Calculated properties

tetragonal Cs2 F2 H2 Mg1 (I4/mmm, #139), under uniaxial strain of -1.5% in the [001] direction | DFT-LDA | strain-induced change in total energy 0.545 meV per atom | uniaxial stress (+ tensile, − compressive) -0.696 GPa
thiogallate-type CdAl2S4, (110)-plane biaxial strain: -1.2% | DFT (PBEsol) | strain-induced change in total energy 1.835 meV per atom | avg. in-plane stress (+ = tension) -1.010 GPa
tetragonal ordered Hf0.25Ti0.75N (P4/mmm, #123), (001)-plane biaxial strain: -0.5% | SevenNet-0 (machine-learned potential) | strain-induced change in total energy 1.161 meV per atom | avg. in-plane stress (+ = tension) -3.661 GPa
orthorhombic ordered Hf0.5Zr0.25Ti0.25O2 (Cmmm, #65), (010)-plane biaxial strain: -1.2% | DFT (PBEsol) | strain-induced change in total energy 6.663 meV per atom | avg. in-plane stress (+ = tension) -7.259 GPa
orthorhombic ordered TaW0.5Mo0.5Se4 (Pmm2, #25), +3.6% biaxial (010) strain at constant perpendicular cell length | PBE+D3(BJ) | strain-induced change in total energy 30.85 meV per atom | avg. in-plane stress (+ = tension) 6.472 GPa
wüstite (FeO), under uniaxial strain of +1.5% in the [111] direction | CHGNet 0.3.0 (machine-learned potential) | strain-induced change in total energy 0.289 meV per atom | uniaxial stress (+ tensile, − compressive) 0.749 GPa
hexagonal As1 Ba1 Li1 (P-6m2, #187), (0001)-plane biaxial strain: -2.4% | DFT (PBEsol) | strain-induced change in total energy 9.509 meV per atom | avg. in-plane stress (+ = tension) -2.490 GPa
trigonal Al3 As5 Ga3 Sb1 (P3m1, #156), (0001)-plane biaxial strain: +1% | GFN1-xTB (tight binding) | strain-induced change in total energy 1.711 meV per atom | avg. in-plane stress (+ = tension) 1.156 GPa
cubic Ca1 O4 S1 (F-43m, #216), under uniaxial strain of -2% in the [111] direction | PET-MAD-S 1.6 (machine-learned potential) | strain-induced change in total energy 0.414 meV per atom | uniaxial stress (+ tensile, − compressive) -0.303 GPa
CuBr-IV (P4/nmm, #129), +2.25% biaxial (001) strain at constant perpendicular cell length | r2SCAN+D3(BJ) | strain-induced change in total energy 3.566 meV per atom | avg. in-plane stress (+ = tension) 1.325 GPa
SiGe (Pmna), +1.5% shear strain between [100] and [010] | Tersoff (force field) | strain-induced change in total energy 0.603 meV per atom | shear stress 0.601 GPa
triclinic ordered Sb2Se0.5Te2.5 (P1, #1), (100)-plane biaxial strain: +1% | PBE+D3(BJ) (remark: doubtful: it relaxed to a cell whose proportions differ from the given one's by over 8%) | strain-induced change in total energy 1.340 meV per atom | avg. in-plane stress (+ = tension) 0.715 GPa
rhombohedral ordered In0.4Al0.6As (R3m, #160), (0001)-plane biaxial strain: +2% | GFN1-xTB (tight binding) | strain-induced change in total energy 5.272 meV per atom | avg. in-plane stress (+ = tension) 1.710 GPa
orthorhombic ordered Hf0.75Ti0.25O2 (Immm, #71), +2.25% biaxial (001) strain at constant perpendicular cell length | PET-OMAD-S (machine-learned potential) | strain-induced change in total energy 21.42 meV per atom | avg. in-plane stress (+ = tension) 12.17 GPa
orthorhombic O6 Pb2 Sn1 Zr1 (Pmm2, #25), +1.5% strain along the [100] axis, no transverse cell relaxation | r2SCAN meta-GGA | strain-induced change in total energy 2.225 meV per atom | uniaxial stress (+ tensile, − compressive) 3.694 GPa
rhombohedral Cl4 Cs6 O1 (R-3c, #167), +2% strain along the [0001] axis, no transverse cell relaxation | r2SCAN meta-GGA | strain-induced change in total energy 1.250 meV per atom | uniaxial stress (+ tensile, − compressive) 0.505 GPa
rhombohedral ordered Mg0.2Zn0.8O (R3m, #160), (0001)-plane biaxial strain: -0.75% | DFT (PBE) | strain-induced change in total energy 1.413 meV per atom | avg. in-plane stress (+ = tension) -1.829 GPa
diaspore-type HGaO2, under uniaxial strain of +1.5% in the [010] direction | MACE-MPA-0 (machine-learned potential) | strain-induced change in total energy 1.345 meV per atom | uniaxial stress (+ tensile, − compressive) 3.336 GPa
awaruite (Ni3Fe), (001)-plane biaxial strain: +1% | EAM (force field) | strain-induced change in total energy 2.144 meV per atom | avg. in-plane stress (+ = tension) 3.117 GPa
tetragonal ordered In0.5Al0.5Sb (I-42d, #122), (001)-plane biaxial strain: +1% | PET-MAD-S 1.6+D3(BJ) (machine-learned potential) | strain-induced change in total energy 1.196 meV per atom | avg. in-plane stress (+ = tension) 0.606 GPa
Ba2AlTaO6 (P4/mmm), +1% biaxial strain in the (001) plane | DFT (PBEsol) | strain-induced change in total energy 2.571 meV per atom | avg. in-plane stress (+ = tension) 3.352 GPa
orthorhombic O6 Pb2 Sb1 V1 (Amm2, #38), under uniaxial strain of -1% in the [010] direction | MACE-MPA-0 (machine-learned potential) | strain-induced change in total energy 0.823 meV per atom | uniaxial stress (+ tensile, − compressive) -1.957 GPa
trigonal ordered Hf0.5Zr1.5NbN3 (P3m1, #156), +1% biaxial (0001) strain at constant perpendicular cell length | PET-OMat-S (machine-learned potential) | strain-induced change in total energy 4.031 meV per atom | avg. in-plane stress (+ = tension) 5.397 GPa
PbBiFeTiO6 (Imm2), +3% biaxial strain in the (001) plane | PET-OMat-S (machine-learned potential) | strain-induced change in total energy 10.78 meV per atom | avg. in-plane stress (+ = tension) 4.058 GPa
Be (P63/mmc), +1.6% biaxial strain in the (0001) plane | PET-OMAD-S (machine-learned potential) | strain-induced change in total energy 3.459 meV per atom | avg. in-plane stress (+ = tension) 4.332 GPa
orthorhombic Ir3 O8 Ti1 (Cmmm, #65), under uniaxial strain of +2% in the [001] direction | SevenNet-0 (machine-learned potential) | strain-induced change in total energy 2.756 meV per atom | uniaxial stress (+ tensile, − compressive) 4.110 GPa
tetragonal Ge3 Si2 Sn1 (I-4m2, #119), +1.5% biaxial (001) strain at constant perpendicular cell length | DFT (PBEsol) | strain-induced change in total energy 4.884 meV per atom | avg. in-plane stress (+ = tension) 2.272 GPa
monoclinic Br5 Cl1 Rb6 (C2/m, #12), (100)-plane biaxial strain: +1% | DFT (PBEsol) | strain-induced change in total energy 0.621 meV per atom | avg. in-plane stress (+ = tension) 0.333 GPa
wurtzite BeO, under uniaxial strain of +1.6% in the [0001] direction | DFT (PBEsol) | strain-induced change in total energy 2.284 meV per atom | uniaxial stress (+ tensile, − compressive) 7.016 GPa
tetragonal ordered Hf0.5Zr0.5O2 (P-4m2, #115), +1% biaxial (110) strain at constant perpendicular cell length | DFT (PBE) | strain-induced change in total energy 2.620 meV per atom | avg. in-plane stress (+ = tension) 3.889 GPa
tetragonal Ag2 Al3 Cu2 (I4mm, #107), (001)-plane biaxial strain: -0.5% | SevenNet-l3i5 (machine-learned potential) (remark: doubtful: it relaxed to a cell whose proportions differ from the given one's by over 8%) | strain-induced change in total energy 0.094 meV per atom | avg. in-plane stress (+ = tension) -0.169 GPa
orthorhombic Nb2 O5 (Cmmm, #65), under uniaxial strain of -1.2% in the [100] direction | r2SCAN meta-GGA (remark: doubtful: it includes the strain energy of another functional's geometry) | strain-induced change in total energy 0.136 meV per atom